Computed values

HSE run on Sr2CN2F2 in P-3m1, #164, (11-20) slab, film 8.0 angstroms in thickness finished: calculated band gap = 3.79 eV
HSE06+D3 run on Ta3VS10 in Pm, #6 finished: calculated band gap = 1.60 eV
optB86b-vdW run on Ta4Mo3 in C2/m, #12, (100) slab, film 15.2 angstroms in thickness finished: calculated band gap = 0.00 eV
GGA-PBEsol run on RuCoNi in C2/m, #12 finished: calculated band gap = 0.00 eV
WC run on D019 Fe3Ge in P63/mmc, (10-11) surface, 12.0 Å film finished: calculated band gap = 0.00 eV
HSE run on Rb2TeCl2Br4 in I4/m, #87, (101) slab, film 12.2 angstroms in thickness finished: calculated band gap = 3.10 eV
HSE run on Ta2SnO6 in C2/m, #12, (010) slab, film 5.8 angstroms in thickness finished: calculated band gap = 3.94 eV
HSE run on ZnCd5Se3S3 in Pm, #6 finished: calculated band gap = 1.91 eV
HSE run on Ti3Mo2Zn in P4/mmm, #123, (101) slab, film 12.0 angstroms in thickness finished: calculated band gap = 0.00 eV
HISS run on RaFAt in P4/nmm, #129, (101) slab, film 8.3 angstroms in thickness finished: calculated band gap = 3.53 eV
HSEsol+SOC run on PbO2 in Pnma, #62, (100) slab, film 12.2 angstroms in thickness finished: calculated band gap = 0.65 eV [expt.: bulk PbO2 (β, P42/mnm): optical gap = 1.7 eV]
HSE06+D3(BJ) run on NbTi2Sn2S10 in C2/m, #12, 2D sheet, 2 monolayers finished: calculated band gap = 0.00 eV
SOGGA run on Mn2AgAuCu2Al2 in P-4m2, #115 finished: calculated band gap = 0.00 eV
HSE run on Sc2Se3 in P2_1/m, #11, (010) slab, film 3.8 angstroms in thickness finished: calculated band gap = 2.78 eV [expt.: bulk Sc2Se3 (Fddd): band gap = 2.13 eV]
mBEEF run on ordered FeTe0.5Se0.5S in Pm, #6 (remark: doubtful: the gap is so narrow that the bands may be crossed or inverted) finished: calculated band gap = 0.11 eV
r²SCAN run on Ti2TaCu6 in P6/mmm, #191, (10-10) slab, film 12.6 angstroms in thickness finished: calculated band gap = 0.00 eV
HSE run on LaTiAlGe2 in I-4m2, (100) surface, 8.1 Å film finished: calculated band gap = 0.00 eV
HSE run on Mn2ZnO6 in P-31m, #162 finished: calculated band gap = 0.00 eV
TASK run on Mg2Pb3Se3S2 in Imm2, #44 finished: calculated band gap = 1.62 eV
r²SCAN run on BaSr2Au6, (10-10) film, about 7 Å thick ({11-20} on the underlying hexagonal axes), with Pt for the outermost Au finished: calculated band gap = 0.00 eV
HISS+SOC run on TeAsI in P2_1/m, #11, 2D sheet, 3 monolayers finished: calculated band gap = 1.44 eV
HSEsol run on Ag4Zn in C2/m, #12, (100) slab, film 9.5 angstroms in thickness finished: calculated band gap = 0.00 eV
HSE run on La2AlSi in Amm2, (010) surface, 9.0 Å film finished: calculated band gap = 0.00 eV
HSE run on Sr2ZnO3 in C2/c, #15, (001) slab, film 11.8 angstroms in thickness finished: calculated band gap = 3.52 eV